[r²SCAN + dilute-defect thermodynamics] orthorhombic Rh₂Si (No. 62), 0.2 atomic percent excess silicon (remark: this method missed its lab check on diffusion in compounds): apparent activation energy of b-axis diffusion at 300 °C, Rh vacancy mechanism, formation plus migration = 1.43 eV, effective activation energy for diffusion along b via the Si antisite-vacancy pair at 300 °C (formation + migration) = 1.26 eV, sum of effective formation and migration energies for Rh interstitial diffusion along b at 300 °C = 5.37 eV, sum of effective formation and migration energies for Si interstitial diffusion along b at 300 °C = 2.54 eV
[RPBE + dilute-defect thermodynamics] orthorhombic rhodium monosilicide (No. 62), 0.2 atomic percent excess rhodium (remark: the same calculation in r2SCAN missed its lab check on diffusion in compounds; a lower path may exist): Ea^eff (V_Rh, a axis, 300 °C), formation + migration = 5.84 eV, effective activation energy for diffusion along a via the Rh antisite-vacancy pair at 300 °C (formation + migration) = 1.40 eV, effective activation energy for diffusion along a via the Si antisite-vacancy pair at 300 °C (formation + migration) = 11.24 eV, total effective activation energy along a for diffusion by vacancy pairs (divacancies) at 300 °C, formation plus migration = 4.51 eV, apparent activation energy of a-axis diffusion by the Rh interstitial mechanism at 300 °C, including defect formation and migration = 3.32 eV, apparent activation energy of a-axis diffusion by the Si interstitial mechanism at 300 °C, including defect formation and migration = 5.56 eV